Calculated properties

Within DFT-r2SCAN, YNbN2 (R-3m) is found to have a density of states within about 0.2 eV of the Fermi level of 0.365 states/eV per atom, a mean Fermi velocity of 5.356 10⁵ m/s, a Drude plasma energy (mean over directions) of 5.369 eV, a Drude plasma energy (in the basal plane) of 5.903 eV, a Drude plasma energy (along c) of 4.099 eV and a resistivity times mean free path, ρλ (mean over directions) of 10.92 10⁻¹⁶ Ω m².

Ba2YZrO6 (C2/m) (-1.2% biaxial strain in the (001) plane) was studied in DFT-PBEsol, where its theoretical band gap equals 0.0 eV.

Within rVV10, MoTeSe (Cm) is found to have a volume of 24 Å³/atom.

Within DFT-r2SCAN, Ti2CSi MAX phase (+1% biaxial strain in the (0001) plane) is found to have a theoretical band gap of 0.0 eV.